Simulation summary

Q: What does PBE give for the (11-20) Zn$_2$Hg$_2$Se$_2$TeS surface (R3m) (4.3 Å film)?
A: The ionization potential is 5.60 eV.